We ran GGA-PBEsol on In3Pd2 (P63/mmc) and found that its volume is 21 Å³ per atom.
When CoIn4 (Ibam) is calculated with PET-OMat-S (machine-learned potential), the shear modulus (Hill average) is 12.07 GPa, the Young's modulus (Hill average) is 33.67 GPa, the Poisson's ratio (Hill average) is 0.395, the longitudinal speed of sound in a polycrystal is 3.044 km/s, the transverse speed of sound in a polycrystal is 1.270 km/s and the elastic Debye temperature is 150.4 K.
When a free-standing 2D crystal of TaSSe (uniaxially strained by +2% along a shortest lattice vector) is calculated with GGA-PBEsol, the density of states within about 0.2 eV of the Fermi level is 0.803 states/eV per atom, the energy relative to the unstrained cell is 3.478 meV/atom and the uniaxial stress, positive in tension is 1.841 N/m.
When ordered MnAl0.5In0.5 (P4/mmm) is calculated with r²SCAN, the volume is 16 Å³ per atom.